Simulation summary

r²SCAN + spin-orbit coupling gives Sr4Zr3TiO12 (P-1) a band gap Eg including spin-orbit coupling (r2SCAN) of 3.12 eV.
r²SCAN+rVV10 gives Ba4NbAs4 (P42/nmc) a saturation magnetisation μ_0M_s of 0.035 T and a spin polarization P at the Fermi energy of 50 %.
r²SCAN shifted to the HSE06 gap predicts that O12 Sc6 W1 (R-3, No. 148) has a direct optical absorption onset E_onset at 1 μm⁻¹ of 4.84 eV, a theoretical absorption onset relative to the band gap of 0.15 eV, a direct optical absorption onset E_onset at 10 μm⁻¹ of 5.00 eV, an absorption coefficient at 589 nm from direct transitions of 0.00 per μm and a maximum theoretical PV efficiency for a 0.5-micrometer-thick absorber (direct absorption only) of 0.0 %.
r2SCAN meta-GGA gives CaLa2Cu2Zn2Si4 (Immm) a ΔHf of -0.57 eV per atom.
r²SCAN+rVV10 predicts that Ba2 C2 I1 (P-1, No. 2) has a N(EF) including spin-orbit coupling of 0.30 per eV per atom.
r2SCAN meta-GGA gives tin-119 Mössbauer spectra of Bi1 Nb12 Sn3 (Pmmm, No. 47) a site-averaged isomer shift δIS (CaSnO3 or SnO2 reference) of 1.38 mm/s.
r2SCAN meta-GGA gives Ag2P7 (C2/m) a per-atom electron population of the occupied Ag(4d) states of 9.8, a band center ε_4d − E_VBM of occupied Ag states of -4.38 eV, a per-atom electron population of the occupied P(3p) states of 3.5 and a band center ε_3p − E_VBM of occupied P states of -4.44 eV.
r2SCAN meta-GGA predicts that Au1 O5 Pu1 (P-1, No. 2) has an absolute local spin moment on Pu including SOC of 1.11 μB.
r2SCAN meta-GGA gives Co1 Ga4 Ge2 Y2 (I4/mmm, No. 139) a color coordinate L* of 75, an a* of 2, a b* of -1 and a CIELAB chroma C* of 2.
r2SCAN meta-GGA predicts that Bi3 Ga5 O12 (Ia-3d, No. 230) has a formation energy relative to the convex hull of 25 meV per atom, a cohesive energy of 4.54 eV per atom, a density of 7.88 g/cm^3 and an energy of formation including the spin-orbit interaction of -1.701 eV per atom.
HSE06 hybrid DFT predicts that C4H5N3O5 (Cmc21, No. 36) has a theoretical min. direct gap of 3.73 eV and a theoretical band gap including spin-orbit coupling of 3.71 eV.
r2SCAN meta-GGA gives Mn1 Ni15 Sb4 (P4/mmm, No. 123) a Mn 3d partial density of states at the Fermi level per eV per Mn atom of 0.14, a Ni 3d partial density of states at the Fermi level per eV per Ni atom of 0.73, a Sb 5s partial density of states at the Fermi level per eV per Sb atom of 0.021 and a Sb 5p partial density of states at the Fermi level per eV per Sb atom of 0.45.
r²SCAN+U gives Mn2 O6 Sr1 Y1 (Pmn21, No. 31) a per-atom electron population of the occupied Y(4d) states of 1.1, a barycentre of the filled part of the Y 4d band referenced to the Fermi energy of -3.98 eV, a per-atom electron population of the occupied Mn(3d) states of 4.9, a barycentre of the filled part of the Mn 3d band referenced to the Fermi energy of -4.56 eV, a per-atom electron population of the occupied O(2p) states of 5.0 and a barycentre of the filled part of the O 2p band referenced to the Fermi energy of -3.61 eV.
r2SCAN meta-GGA predicts that Hf5 Mo1 Ru4 (P4/mmm, No. 123) has an imaginary part of the dielectric constant due to interband transitions at 0.5 eV of 45, an imaginary part of the dielectric constant due to interband transitions at 0.75 eV of 28, an imaginary part of the dielectric constant due to interband transitions at 1 eV of 18, an imaginary part of the dielectric constant due to interband transitions at 1.25 eV of 20, an imaginary part of the dielectric constant due to interband transitions at 1.5 eV of 25 and an imaginary part of the dielectric constant due to interband transitions at 2 eV of 25.
r2SCAN meta-GGA predicts that YRuRhSi2 (I-4m2) has a 11 component of the elastic stiffness tensor in Voigt notation of 300 GPa, a 12 component of the elastic stiffness tensor in Voigt notation of 125 GPa, a 13 component of the elastic stiffness tensor in Voigt notation of 93.7 GPa, a 33 component of the elastic stiffness tensor in Voigt notation of 263 GPa, a 44 component of the elastic stiffness tensor in Voigt notation of 93.4 GPa and a 66 component of the elastic stiffness tensor in Voigt notation of 138 GPa.
r2SCAN meta-GGA predicts that Cu1 H6 Ir1 K2 (P-3m1, No. 164) has a mh* (ab plane) of 7.3 m0 and a mh* along c of 1.4 m0.
r2SCAN meta-GGA predicts that Li1 N2 V1 (Pna21, No. 33) has a formation energy relative to the convex hull of 0.0 meV per atom, a cohesive energy of 4.97 eV per atom and a density of 3.19 g/cm^3.
r²SCAN+rVV10 gives C17H11MnN5S2 (C2/c, No. 15) a depth of the other spin channel's band edge below the valence band maximum of 1.14 eV and an absolute difference between majority- and minority-spin CBM energies of 0.28 eV.
r2SCAN meta-GGA predicts that Cr1 Si1 V6 (Amm2, No. 38) has an imaginary part of the dielectric constant due to interband transitions at 0.5 eV of 70, an imaginary part of the dielectric constant due to interband transitions at 0.75 eV of 62, an imaginary part of the dielectric constant due to interband transitions at 1 eV of 62, an imaginary part of the dielectric constant due to interband transitions at 1.25 eV of 46, an imaginary part of the dielectric constant due to interband transitions at 1.5 eV of 36 and an imaginary part of the dielectric constant due to interband transitions at 2 eV of 24.
r2SCAN meta-GGA gives Ca1 P2 Pd2 Y1 (P-3m1, No. 164) a reflectance at 450 nm of 38 %, a reflectance at 550 nm of 46 %, a reflectance at 633 nm of 49 % and a reflectance at 650 nm of 48 %.
r²SCAN+rVV10 predicts that La6 Ru1 Te5 (C2/m, No. 12) has a N(EF) including spin-orbit coupling of 0.47 per eV per atom.
r²SCAN+U gives Nd1 O12 Sr3 Ti4 (Pm, No. 6) a volume per atom of 11.9 Å3/atom.
r2SCAN meta-GGA gives CaBi2RhO6 (P21/c) a Rh atomic magnetic moment μ(Rh) of 0.44 μB.
r2SCAN meta-GGA gives VCr3Mn4 (Pmmm) (remark: may be wrong, to judge by measurements) a TC of 2560 K, a mean-field transition temperature TMF of 3240 K, a Curie-Weiss temperature θCW of -4690 K and a spin-wave bandwidth of 907 meV.
r²SCAN+rVV10 gives Ba1 Bi1 Sc1 (I4/mmm, No. 139) a Ba atomic magnetic moment μ(Ba) of 0.07 μB, a Sc atomic magnetic moment μ(Sc) of 0.52 μB and a Bi atomic magnetic moment μ(Bi) of -0.03 μB.
r2SCAN meta-GGA gives Hf2MnAg (P4/mmm) an absorption cross section per unit volume of a small sphere in water from 400 to 700 nm of 12 μm²/μm³ and an absorption cross section per unit volume of a small sphere in water from 700 to 1350 nm of 6.2 μm²/μm³.
r2SCAN meta-GGA predicts that Ag1 Au1 Cu2 Pd1 (C2/m, No. 12) has a Drude plasma frequency of 6.64 eV, an rms electron group velocity at EF of 9.30 ×10⁵ m/s, a ρλ of 10.7 ×10⁻¹⁶ Ω m², a min. plasma freq. of 6.12 eV, a max. plasma freq. of 7.06 eV and a resistivity–mean free path product along the best axis of 9.63 ×10⁻¹⁶ Ω m².
r2SCAN meta-GGA predicts that Au1 Ba1 (Cmcm, No. 63) has an unscreened Drude ħω_p of 4.18 eV, a minimum Drude plasma frequency over polarization directions of 3.31 eV, a lowest-energy plasmon of 7.12 eV, a plasmonic figure of merit −ε′/ε″ at 633 nm of 0.68, a solar absorptance of an opaque sample of 47 % and a luminous transmittance T_lum for a 10 nm thin film of 62 %.
r²SCAN+rVV10 predicts that At1 Ba2 C2 (C2/c, No. 15) has a ΔHf of -0.70 eV per atom.
HSE06 hybrid DFT gives Mg2IrBi (P4/mmm) a theoretical band gap Eg of 0.00 eV.
r²SCAN+rVV10 predicts that Eu11Zn6Sb12 (C2/m) has a first-neighbor distance r(Zn–Sb) of 2.66 angstrom and a first-neighbor distance r(Eu–Sb) of 3.13 angstrom.
r2SCAN meta-GGA predicts that Fe4Rh5 (I4/mmm) has a color coordinate L* of 86, an a* of -2, a b* of 0.00 and a CIELAB chroma C* of 2.